Bi2Sb2S3Te3 (Cm) by PBE+D3(BJ) → average volume per atom 28 Å3/atom